Computed values

triclinic C₁₁H₂₄Cl₆Ga₂Te₂ [P1̄, No. 2], 1 GPa / r²SCAN0 / calculated smallest valence-to-conduction band gap at the same k-point 6.010 eV
orthorhombic Y₂Zn₂Co [Immm, No. 71], 15 GPa / DFT (PBEsol) / length of lattice vector a 4.256 Å / b lattice parameter 4.592 Å / c-axis lattice parameter 8.439 Å / crystal density 7.401 g cm⁻³ / average nearest-neighbor distance 2.518 Å / ⟨d⟩ from the Zn site to its 10 NNs 2.674 Å
ZrTi2Pd5 [I4/mmm] / DFT (PBEsol) / near-Fermi-level density of states (DOS, window half-width ≈ 0.4 eV) 0.719 states/eV per atom / maximum zone-centre vibrational frequency of the computational cell 238.9 cm⁻¹ / E − E(Imm2 ordering) 12.76 meV/atom
cubic Ti₄Co₃IrAs₄ [P4̄3m, No. 215] / DFT (PBEsol) / E_form -0.86 eV/atom
orthorhombic Rh₃Au [Cmmm, No. 65] / WC (remark: doubtful: it includes the strain energy of another functional's geometry) / E_form 0.19 eV/atom
trigonal InSnCu₂ [P3̄m1, No. 164], P3̄m1 atomic arrangement with 50% mixed pairs / r2SCAN meta-GGA / volume 18.5 Å3/atom
rhombohedral Ba₂PtCu [R3m, No. 160], -2.25% biaxial (0001) strain at constant perpendicular cell length / HSE06 hybrid DFT / near-Fermi-level density of states (DOS, window half-width ≈ 0.2 eV) 0.799 states/eV per atom / average Fermi velocity 3.640 10⁵ m/s / total energy per atom referenced to zero strain 9.696 meV/atom / mean in-plane stress σ∥ (positive = tensile) -1.847 GPa
trigonal CrGaF₆ [P3̄, No. 147] / vdW-DF2 (remark: doubtful: it includes the strain energy of another functional's geometry) / E_form -2.82 eV/atom
cubic NaYCo₄O₈ [F4̄3m, No. 216] / r2SCAN meta-GGA / effective mass of electrons 1.03 mₑ
monoclinic TaNb₂Mo₂W₆ [Cm, No. 8], under biaxial strain of -2% in the (100) plane / HSE03 / near-Fermi-level density of states (DOS, window half-width ≈ 0.4 eV) 0.378 states/eV per atom
orthorhombic CsAuTe [Cmcm, No. 63] / N12 (remark: without LO-TO splitting) / maximum zone-center phonon frequency (no LO-TO splitting) 189 cm⁻¹
chalcopyrite cadmium germanium phosphide [I4̄2d, No. 122] / DFT (PBEsol) / E_form -0.09 eV/atom; vs expt.: formation enthalpy -97.2 kJ/mol